Computed values

Calculations on Rh substituting for Ta in LaTaO4 in Cmc21 (25% Rh) with AM05 yield a M_tot per cell of 1.999 μB and a largest local spin magnetic moment μ_spin of 0.958 μB. Calculations on K substituting for Ba (site 2 of 2) in Ba4TiRu3O12 in R-3m (1 in 8) with HSEsol yield a M_tot per cell of 9 μB and a largest local spin magnetic moment μ_spin of 1.549 μB. Calculations on a K-for-Sr substitution in cubic Sr₂CoTaO₆ in Fm3̄m (1 in 8) with TASK (remark: doubtful: the cells may be in different spin or electronic states, so their differences needn't come from the stated change) yield a M_tot per cell of 17 μB and a largest local spin magnetic moment μ_spin of 3.182 μB. With DFT-PBEsol, we obtain for Cr substituting for In in hexagonal InGaO3 in P63/mmc (1 in 6) a M_tot per cell of 3 μB and a largest local spin magnetic moment μ_spin of 2.571 μB. Calculations on a Hg-for-Li substitution in tetragonal LiVN₂ in I4̄2d (1 in 8) with DFT-PBEsol (remark: doubtful) yield a M_tot per cell of 0.353 μB and a largest local spin magnetic moment μ_spin of 0.047 μB. With WC, we obtain for an Ag-for-Sr substitution in orthorhombic SrSnO₃ in Pnma (1 in 8) a M_tot per cell of 1 μB and a largest local spin magnetic moment μ_spin of 0.339 μB. Calculations on a P-for-O substitution (next to 1 Ge and 2 Zr) in orthorhombic Zr₂TiGeO₈ in Cmmm (1 in 32) with DFT-PBEsol yield a M_tot per cell of 1 μB and a largest local spin magnetic moment μ_spin of 0.381 μB. Calculations on S substituting for Br (site 1 of 4) in MoBr3 in Pmmn (1 in 24) with rVV10 yield a M_tot per cell of 1 μB and a largest local spin magnetic moment μ_spin of 1.771 μB. Calculations on a Sb-for-Ga substitution in wurtzite GaAs in P6₃mc (1 in 18) with DFT-PBEsol (remark: doubtful) yield a M_tot per cell of 0.221 μB and a largest local spin magnetic moment μ_spin of 0.018 μB. With DFT-PBEsol, we obtain for a neutral missing Te atom (next to 3 Be and 1 Hg) in trigonal Be₃HgZn₂Te₆ in P3m1 (36-atom cell) (remark: doubtful) a M_tot per cell of 0.443 μB and a largest local spin magnetic moment μ_spin of 0.040 μB. With HLE17, we obtain for a Sn-for-P substitution in orthorhombic RbPS₃ in Immm (1 in 8) (remark: doubtful) a M_tot per cell of 1.002 μB. Calculations on a N-for-O substitution in antiperovskite Rb₃AuO (1 in 7) with r²SCAN+D3(BJ)-ATM yield a M_tot per cell of 1 μB and a largest local spin magnetic moment μ_spin of 1.060 μB. With PBEsol+U, we obtain for a Cd-for-Mn substitution in monoclinic H₂MnPCO₆ in C2/m (1 in 4) a M_tot per cell of 15 μB and a largest local spin magnetic moment μ_spin of 4.711 μB. Calculations on a La-for-Er substitution in double perovskite Cs₂NaErCl₆ (1 in 4) with PBEsol+U yield a M_tot per cell of 9.057 μB and a largest local spin magnetic moment μ_spin of 2.939 μB. With DFT (r2SCAN), we obtain for a Pb-for-Au substitution in tetragonal AuCl in I4₁/amd (1 in 16) a M_tot per cell of 0.977 μB and a largest local spin magnetic moment μ_spin of 0.222 μB. With DFT-PBEsol, we obtain for a neutral missing I atom (next to 1 Mg and 2 V) in a sheet of MgVI₄ (36-atom cell) a M_tot per cell of 19 μB and a largest local spin magnetic moment μ_spin of 2.889 μB.